First-principles data

At the r²SCAN+rVV10 level, a freestanding (001)-oriented monoclinic ZrO2 (P21/c) thin film with a thickness of 2 cation layers (2 F in place of one O, substitution density 2 per 27 Å² on each surface) (remark: not checked against measurements) shows a spacing between cation layers 1 and 2 (counted from the surface, mean of both faces) of 2.644 Å. According to r²SCAN+rVV10, a freestanding (010)-oriented Hf0.5Zr0.5O2 thin film 4 cation layers thick, cut from the ferroelectric orthorhombic Pca2_1 phase (P along c, Hf and Zr ordered on alternate planes, F substituted for 2 O per 27 Å² on each face, 2 F per O removed) (remark: not checked against measurements; it may have no barrier to the lower form; only metastable) has a spacing between cation layers 1 and 2 (counted from the face with the higher vacuum level) of 2.326 Å, a spacing between cation layers 2 and 3 (counted from the face with the higher vacuum level) of 2.666 Å and a spacing between cation layers 3 and 4 (counted from the face with the higher vacuum level) of 2.548 Å.